DFT results

r2SCAN meta-GGA run on Ag6Ga [C2/m] (remark: without LO-TO splitting) finished: highest-frequency Γ mode without LO–TO splitting = 155 1/cm